formula & space group & system & method & remark & net spin magnetisation per cell [μ_B] & maximum atom-resolved spin moment [μ_B] \\
\hline
tetragonal YGe2TaO8 & No. 119 & Zr dopant on an Y site (ZrY), 1 out of 4 & B3PW91 & doubtful & 0.250 & 0.050 \\